1. tetragonal LaPd$_2$Si$_2$ in I4/mmm, r2SCAN structure: r2SCAN + Boltzmann transport with a constant mean free path (remark: this method missed its lab check; the bands' parts of the mean Hall coefficient nearly cancel, so unequal scattering could change even its sign) ordinary weak-field Hall coefficient at 295 K (negative if electron-like) (field along a) 1.62 ×10⁻¹⁰ m³/C, ordinary weak-field Hall coefficient at 295 K (negative if electron-like) (field along c) -1.48 ×10⁻¹⁰ m³/C, ordinary weak-field Hall coefficient at 295 K (negative if electron-like) (averaged over directions) 0.584 ×10⁻¹⁰ m³/C
2. diamond cubic Si in Fd-3m, gallium–indium defect pair (Ga$_{\mathrm{Si}}$–In$_{\mathrm{Si}}$), charge -1, spin 1/2, about C3v symmetry, nucleus: Si with 4 Si at 2.35 to 2.36 Å, 7.94 Å from the atom with the most spin, mean of 3 alike: HSE06 net spin on the atom (in its Voronoi cell) 0.012 electrons, net s spin on the atom (in its PAW sphere) 0.001 electrons, net p spin on the atom (in its PAW sphere) 0.004 electrons
3. B diffusion along the Σ3(112)[1-10] symmetric tilt GB in bcc Mo: r2SCAN (remark: this method missed its lab check) migration barrier of the interstitial B (along [1-10]) 1.80 eV, migration barrier of the interstitial B (along [11-1]) 1.86 eV
4. low-density amorphous InGaZnO$_4$ (5.24 g/cm³), O atom (bonded to 2 In and 2 Zn at 1.94 to 2.17 Å), defect-free, quenched sample 3: r2SCAN with semicore states (remark: such values missed their lab check; a learned potential made the glass) quadrupole coupling C_Q of ¹⁷O 1.83 MHz
5. freestanding Hf$_{0.5}$Zr$_{0.5}$O$_2$ membrane with (010) faces and 6 cation layers, derived from the centrosymmetric Pbcn polymorph, indexed on a 4.9 × 5.7 × 5.2 Å cell, Hf and Zr in alternate planes, with 1 H2O taken up on each face per 26 Å² cell: r2SCAN+rVV10 (remark: not checked against measurements; it may have no barrier to the lower form; sensitive to the arrangement of H; only metastable) mean bond length of OH bound to 2 cations (at the face with the higher vacuum level) 2.16 Å, mean Bader charge of OH bound to 2 cations (at the face with the higher vacuum level) -0.70 e
6. a-Ta$_2$O$_5$ with an OH site density of 4.7 sites/nm², HfCl4 adsorbed on a full inhibitor layer of acetylacetone (enol) (bound by Hacac + OH* → C5H7O2* + H2O; 3.1 per nm²), 1.27 nm² cell, gas at 10 Pa: transition-state theory on optB88-vdW//r2SCAN+rVV10 (remark: not checked against measurements; one patch of a glass that a learned potential made; the slab has a lower form; with estimated vibrations) log10 of the equilibrium fractional coverage by the intact molecule, ignoring reactions (250 °C) 0.0
7. NH$_2$/NH-terminated β-Si$_3$N$_4$(0001) (6.0 NH$_2$ nm⁻², 6.0 NH nm⁻²), band of the N-H stretch of hydrogen-bonded NH2 bonded to Si (one mode per cell) at the reacting site after the step N-H* + Hf(NMe2)4 → N-Hf(NMe2)3* + HNMe2, 1.5 nm² cell: PBEsol (remark: not checked against measurements; the product may have lower forms; rough, from few k-points) infrared intensity (per cell, summed over both in-plane directions) 110 km/mol
8. a single Mo adatom on two layers of pseudomorphic Au on Ru(0001): transition-state theory on RPBE (remark: not checked against measurements; the added element's arrangement is assumed; the prefactor is assumed, and may be tenfold off) rate per path of hopping in the easiest direction (25 °C) 0.92 s⁻¹, rate per path of hopping in the easiest direction (100 °C) 440 s⁻¹, rate per path of hopping in the easiest direction (250 °C) 530000 s⁻¹, rate per path of hopping in the easiest direction (400 °C) 2.9e+07 s⁻¹
9. tetragonal CuAl$_2$ in I4/mcm, indium diffusion via vacancies, on Al's site, paired with a vacancy of Al: r2SCAN (remark: this method missed its lab check) activation energy of diffusion at a fixed vacancy concentration 0.53 eV
10. amorphous ternary oxide containing indium and gallium in a mole ratio of 1 to 1, O atom (neighbours Ga at 1.80 Å (which has 4 O), In at 2.14 Å (6 O), In at 2.22 Å (6 O)), defect-free, quenched sample 4, 1 eV broadening, energy scale calibrated to ZnO's measured peak: r2SCAN with half a core hole (remark: not checked against measurements; a learned potential made the glass) peak cross-section of the O K-edge absorption (1st of 4 peaks) 0.96 Mb, peak cross-section of the O K-edge absorption (2nd of 4 peaks) 0.96 Mb, peak cross-section of the O K-edge absorption (3rd of 4 peaks) 0.84 Mb, peak cross-section of the O K-edge absorption (4th of 4 peaks) 0.50 Mb
11. δ-Ni$_2$Al$_3$: r2SCAN + Boltzmann transport with electron-phonon scattering (remark: this method missed its lab check on Hall coefficients for a constant mean free path) ordinary weak-field Hall coefficient at 295 K (negative if electron-like) (field along a) 2.47 ×10⁻¹⁰ m³/C, ordinary weak-field Hall coefficient at 295 K (negative if electron-like) (field along c) 3.80 ×10⁻¹⁰ m³/C, ordinary weak-field Hall coefficient at 295 K (negative if electron-like) (averaged over directions) 2.92 ×10⁻¹⁰ m³/C, phonon-limited Hall mobility at 295 K (from the means over directions) 60 cm²/(V s)
12. 3C-SiC, strontium dopant on a carbon site (Sr$_{\mathrm{C}}$): r2SCAN with HSE06 band edges (remark: an unsure finite-size correction) transition level above valence band (+4/+3) 0.80 eV, transition level below conduction band (+4/+3) 1.43 eV
13. the gas-phase reaction Ti(CH3CH(CH3)O)4 → Ti(CH3CH(CH2)O)(CH3CH(CH3)O)2 + CH3CH(CH3)OH: r2SCAN+rVV10//PBE0-D3(BJ) (remark: the same calculation in ωB97M-V missed its lab check on main-group barriers; the saddle lies below the separated products) activation enthalpy at 298 K (one step) 186.4 kJ/mol
14. amorphous multicomponent oxide with In, Ga and Zn cations in a mole ratio of 2:1:2, O atom (bonded to 1 In and 2 Zn; to 2 In and 1 Zn without the defect; 3.01 Å from the defect) at an O vacancy (charge +2; the missing O was bonded to 1 Ga and 3 Zn; nearest metals Ga at 2.1 Å, Zn at 2.2 Å, Zn at 2.3 Å, Zn at 2.7 Å and Zn at 3.2 Å): HSE06 on r2SCAN geometries (remark: such values missed their lab check; a learned potential made the glass; includes a lasting rearrangement of the glass) quadrupole coupling C_Q of ¹⁷O 2.57 MHz
15. adsorbate-free Ir (111) facet, Cl atom (in ClSi; bonded to Si) of reacted SiCl2 (split into ClSi (on Ir) and Cl (on Ir)), coverage 0.98 per nm²: PBEsol ΔSCF on r2SCAN+rVV10 geometries (remark: its lab check passed, but had no case like this; other products may be lower) core-level Cl 2p3/2 binding energy (from the Fermi level, calibrated to one measured line) 199.11 eV
16. a shorted capacitor of tetragonal (P4mm) PbTiO3 (001) between Ir-ended IrAl(001) electrodes, 17 cation planes thick, ending in PbO, CsCl-type IrAl strained to fit the film, abrupt single-domain model, at the interface that the polarization points toward: r2SCAN+rVV10 (remark: not checked against measurements; the electrode is strained by up to 8.3%) areal density of contacts from the film's Pb to the electrode's Ir 6.6 per nm², shortest length of contacts from the film's Pb to the electrode's Ir 2.68 Å, mean length of contacts from the film's Pb to the electrode's Ir 2.68 Å